First-principles data

Compound & Symmetry & Functional & Result \\
\hline
NbMoTe₄ & C2/m, no. 12 & r2SCAN+rVV10 & magnetization M 0.00 μB/atom \\
Ba2SnSbP & P21/m & HSE & theoretical band-gap energy 0.24 eV \\